Computed values

Cd3SSeTe in No. 44, (1 0 0)-oriented surface, film thickness 6.5 Å by PBEsol -> electron affinity 4.1 eV
strontium tungstate, (010) slab, ca. 12 Å thick, in the ordered crystal's own setting, outermost O sites occupied by Se by r2SCAN -> electron affinity 4.5 eV
BaSr2Sc2O6 in I4/mmm, (101) surface, 12.0 Å film by PBEsol -> electron affinity 1.8 eV
MgMnF4 in No. 15, (0 1 0)-oriented surface, film thickness 10.8 Å by HISS -> electron affinity 2.2 eV
HgP2 in Pna21, (100) surface, 14.7 Å film by GAM -> electron affinity 3.3 eV
IrAsTe in No. 14, (0 0 1)-oriented surface, film thickness 15.5 Å by r2SCAN -> electron affinity 4.6 eV
Be3ZnCd2Se3Te3 in No. 157, (10-10)-oriented surface, film thickness 18.3 Å by revTPSS -> electron affinity 3.6 eV
half-Heusler TiRhSb in F-43m, (110) surface, 4.3 Å film by BEEF-vdW -> electron affinity 4.2 eV
SrS2 in C2/c, (010) surface, 9.0 Å film by r2SCAN+rVV10 -> electron affinity 2.9 eV
AlB2N2P in No. 119, (1 0 0)-oriented surface, film thickness 5.9 Å by HSE06 (remark: doubtful: the cells may differ in a second way, such as a distortion that only some of them made, so their differences needn't come from the stated change) -> electron affinity 3.5 eV
YRhAu2 in No. 119, (1 0 0)-oriented surface, film thickness 8.3 Å by r2SCAN -> electron affinity 3.7 eV
B2PSb in No. 160, (11-20)-oriented surface, film thickness 6.9 Å by rev-vdW-DF2 -> electron affinity 4.9 eV
NH4At in No. 215, (1 1 0)-oriented surface, film thickness 6.2 Å by r2SCAN+D3(BJ) -> electron affinity 2.2 eV
TiVO3 in No. 11, (0 1 0)-oriented surface, film thickness 10.1 Å by r2SCAN (remark: doubtful) -> electron affinity 3.4 eV
LaTlI in No. 164, isolated sheet, 2 layers thick by r2SCAN+rVV10+SOC -> electron affinity 3.5 eV
ordered Mg0.4Hg0.2Zn0.4Se in No. 160, (11-20)-oriented surface, film thickness 8.3 Å by r2SCAN -> electron affinity 3.9 eV
Si2CGe in No. 5, (1 0 0)-oriented surface, film thickness 6.9 Å by rMS-RPBEl -> electron affinity 4.3 eV
cubic barium fluoride, (1 1 0)-oriented surface, film thickness 8.7 Å by PBEsol -> electron affinity 0.7 eV
ScAgTe2 in No. 113, (1 0 0)-oriented surface, film thickness 13.4 Å by HSE06 -> electron affinity 4.6 eV
SbSeCl in P21/m, sheet, 1 layer by HSE12s -> electron affinity 4.9 eV
Ga3NPSb in No. 156, (11-20)-oriented surface, film thickness 7.5 Å by LDA -> electron affinity 4.6 eV
zinc metatitanate in No. 2, (1 0 0)-oriented surface, film thickness 9.9 Å by r2SCAN+D3(BJ) -> electron affinity 3.2 eV
ordered CdS0.5Se0.5 in No. 156, (11-20)-oriented surface, film thickness 8.4 Å by r2SCAN -> electron affinity 4.1 eV
Fr2HCl in R-3m, (10-10) surface, 8.2 Å film by PBEsol -> electron affinity 1.2 eV
ordered Sn0.8Ge0.2Te in No. 166, (11-20)-oriented surface, film thickness 6.6 Å by HISS (remark: doubtful: the cells may differ in a second way, such as a distortion that only some of them made, so their differences needn't come from the stated change) -> electron affinity 4.4 eV
ordered W0.5Mo0.5S0.5Se1.5, neutral vacancy on the Se sublattice (site 1 of 3) in a sheet, 36-atom simulation cell by HSE06 (remark: doubtful) -> electron affinity 4.4 eV
SrAu2SnSe4 in No. 23, (0 1 0)-oriented surface, film thickness 15.8 Å by r2SCAN -> electron affinity 4.2 eV
tin dioxide in No. 62, (0 0 1)-oriented surface, film thickness 11.3 Å by TASK -> electron affinity 5.6 eV [lab value: SnO2 (P42/mnm): electron affinity 4.9 eV]
hafnium trisulfide, isolated sheet by r2SCAN -> electron affinity 4.7 eV
ordered SnS1.5Te0.5 in No. 26, isolated sheet, 1L by HSE06+D3(BJ) (remark: doubtful) -> electron affinity 5.5 eV
BaLaS2F in No. 129, (1 0 0)-oriented surface, film thickness 6.3 Å by PBEsol -> electron affinity 3.8 eV
Mg2GeSi2O8 in C2/m, (001) surface, 22.9 Å film by optB88-vdW -> electron affinity 4.2 eV